Computed values

antiparallel bilayer of H-WTe2 on SnS2 in AbC BaB stacking, sites lettered from the bottom, anions in capitals, strained to a common lattice | optB86b-vdW (remark: not checked against measurements; rough, as the gap is nearly or fully closed; sensitive to the choice of valence shells) | energy relative to AbC AcA stacking: 31.15 meV per unit cell | van der Waals gap (distance between facing atomic planes): 3.279 Å